Computed values

Formula; Symmetry; Case; Functional; Volume [Å³/atom]
Ti3C2N; Immm; at 6 GPa; PBEsol; 9.5
MgPb3S3Se; Pmmm; -; PBEsol; 24.6
Ca2HfBiO6; P21/c; -; SevenNet-l3i5 (machine-learned potential); 13.9
monoclinic V₇Mo₂ intermetallic; C2/m; -; PBEsol; 13.5
orthorhombic B1 N1 Zr2; Cmcm; -; PBEsol; 12.6
rhombohedral B7 P4 Sb3; R3m; -; PBEsol; 14.2
cubic TiCu₅ intermetallic; F4̄3m; ε_[110] = +1%, uniaxial; PBEsol; 12.4
Pd3Co; P63/mmc; +0.75% biaxial strain in the (0001) plane; MACE-MPA-0 (machine-learned potential); 14.7